Computed values

Calculations on Ge8SSe3Te4 (Pm) (+0.8% uniaxial strain along [010]) with LDA yield an orientationally averaged effective hole mass (harmonic average) of 0.281 m_0.
Calculations on trigonal YAl3N4 (P3m1, trigonal) (lattice parameters set to ScAl3N4 values) with r²SCAN yield an orientationally averaged effective hole mass (harmonic average) of 0.760 m_0.